surface reaction SiBr* + H* → HBr* + Si* on the Mo(110) surface by r²SCAN+rVV10//rev-vdW-DF2 (remark: not checked against measurements) -> reaction energy for separately adsorbed reactants and products 1.69 eV
O-precovered Ru(0001) (θ = 0.25 ML, hcp hollows, 2×2 structure), reaction Ru(dmbd)(CO)3 → Ru(dmbd)(CO)2* + CO* (Ru(dmbd)(CO)3 = tricarbonyl(2,3-dimethylbutadiene)ruthenium), in-plane cell area 1.01 nm² by RPBE//r²SCAN+rVV10 (remark: not checked against measurements) -> ΔE_rxn (separated reactants → adsorbed products) -0.52 eV